{"formula": "initially bare Mo(211), after adsorbing 16.5 N per nm²", "case": "reaction 1/2 N2(g) → N(surface), 0.97 nm² cell", "xc": "RPBE//r²SCAN+rVV10", "remark": "r2SCAN+rVV10 missed its lab check; a rebuilt layer, which a real surface needn't reach; its electronic state is in doubt; r2SCAN+rVV10's magnetism here may be an artefact", "mean reaction energy (from zero up to this coverage) [eV]": -0.78, "mean reaction energy (from 12.4 per nm² up to this coverage) [eV]": -0.05}
{"formula": "initially bare α-quartz SiO2(0001), closed by siloxane bridges, after replacing 7.0 O per nm² by S", "case": "reaction O(surface) + H2S(g) → S(surface) + H2O(g), A = 1.44 nm² per surface cell", "xc": "rev-vdW-DF2//r²SCAN+rVV10", "remark": "not checked against measurements", "mean reaction energy (from zero up to this coverage) [eV]": 1.15, "mean reaction energy (from 4.9 per nm² up to this coverage) [eV]": 1.13}
{"formula": "I/Rh(100) with 13.9 I atoms nm⁻² adsorbed on the originally clean surface", "case": "reaction HI(g) → I(surface) + 1/2 H2(g), A = 1.15 nm² per surface cell", "xc": "RPBE//r²SCAN+rVV10", "remark": "r2SCAN+rVV10 missed its lab check; a rebuilt layer, which a real surface needn't reach; r2SCAN+rVV10's magnetism here may be an artefact", "mean reaction energy (from zero up to this coverage) [eV]": -0.61}
{"formula": "clean GaAs(110) surface after uptake of 0.7 O atoms/nm²", "case": "reaction 1/2 O2(g) → O(surface), A = 1.35 nm² per surface cell", "xc": "rev-vdW-DF2//r²SCAN+rVV10", "remark": "r2SCAN+rVV10 missed its lab check on metals; a rebuilt layer, which a real surface needn't reach", "mean reaction energy (from zero up to this coverage) [eV]": -2.00}
{"formula": "initially bare Au(111), after adsorbing 27.5 O per nm²", "case": "reaction O(g) → O(surface), 0.87 nm² cell", "xc": "rev-vdW-DF2//r²SCAN+rVV10", "remark": "r2SCAN+rVV10 missed its lab check; a rebuilt layer, which a real surface needn't reach", "mean reaction energy (from zero up to this coverage) [eV]": -3.21}
{"formula": "Al₂O₃ (amorphous, initially bare) after O → S substitution at 2.7 nm⁻²", "case": "reaction O(surface) + 1/2 S2(g) → S(surface) + 1/2 O2(g), A = 1.11 nm² per surface cell", "xc": "rev-vdW-DF2//r²SCAN+rVV10", "remark": "not checked against measurements; a rebuilt layer, which a real surface needn't reach; one patch of a glass that a learned potential made", "mean reaction energy (from zero up to this coverage) [eV]": 1.92}
{"formula": "4H-SiC(000-1), with one H on each top C atom, after adsorbing 12.2 O per nm²", "case": "reaction 1/2 O2(g) → O(surface), 0.98 nm² cell", "xc": "RPBE//r²SCAN+rVV10", "remark": "r2SCAN+rVV10 missed its lab check on metals; a rebuilt layer, which a real surface needn't reach; on the hexagonally stacked one of this polytype's two terraces", "mean reaction energy (from zero up to this coverage) [eV]": -2.62, "mean reaction energy (from 6.1 per nm² up to this coverage) [eV]": -3.23}
{"formula": "2×1-reconstructed Si₀.₅Ge₀.₅(100) surface, one H on each dimer atom, after it has adsorbed 3.3 HCl per nm²", "case": "reaction HCl(g) → HCl(surface, split or whole), A = 1.23 nm² per surface cell", "xc": "RPA@PBEsol//r²SCAN+rVV10", "remark": "r2SCAN+rVV10 missed its lab check on metals; a rebuilt layer, which a real surface needn't reach; one random arrangement of the alloy", "mean reaction energy (from zero up to this coverage) [eV]": -0.78}
{"formula": "restructured C54 TiSi₂(001) with 15.3 F nm⁻² adsorbed on the initially bare surface", "case": "reaction 1/2 F2(g) → F(surface), A = 1.57 nm² per surface cell", "xc": "r²SCAN+rVV10", "remark": "not checked against measurements; a rebuilt layer, which a real surface needn't reach", "mean reaction energy (from zero up to this coverage) [eV]": -4.41, "mean reaction energy (from 11.5 per nm² up to this coverage) [eV]": -4.37}
{"formula": "initially bare ZrN(100), after adsorbing 7.2 Br per nm²", "case": "reaction Br(g) → Br(surface), 0.84 nm² cell", "xc": "RPBE//r²SCAN+rVV10", "remark": "not checked against measurements", "mean reaction energy (from zero up to this coverage) [eV]": -3.01}
{"formula": "clean GaN(101̄0) surface after uptake of 4.1 Cl atoms/nm²", "case": "reaction 1/2 Cl2(g) → Cl(surface), A = 0.99 nm² per surface cell", "xc": "HSE06//r²SCAN+rVV10", "remark": "not checked against measurements", "mean reaction energy (from zero up to this coverage) [eV]": -1.36, "mean reaction energy (from 2.0 per nm² up to this coverage) [eV]": -1.28}
{"formula": "H/β-Si₃N₄(0001) (reconstructed, no other adsorbates, H coverage 9.3 nm⁻²)", "case": "reaction 1/2 H2(g) → H(surface), A = 1.50 nm² per surface cell", "xc": "HSE06//r²SCAN+rVV10", "remark": "not checked against measurements; a rebuilt layer, which a real surface needn't reach; its edge-sharing tetrahedra may be unusually reactive", "mean reaction energy (from zero up to this coverage) [eV]": -1.27, "mean reaction energy (from 5.3 per nm² up to this coverage) [eV]": -1.17}
{"formula": "Br/Nb(110) with 6.5 Br atoms nm⁻² adsorbed on the originally clean surface", "case": "reaction HBr(g) → Br(surface) + 1/2 H2(g), A = 0.92 nm² per surface cell", "xc": "RPBE//r²SCAN+rVV10", "remark": "r2SCAN+rVV10 missed its lab check", "mean reaction energy (from zero up to this coverage) [eV]": -2.08}